Simulation summary

Formula  Space group  Functional  Remark  Energy of formation [eV/atom]
orthorhombic Ag1 In3  Pmmn  LDA  doubtful: it includes the strain energy of another functional's geometry  0.03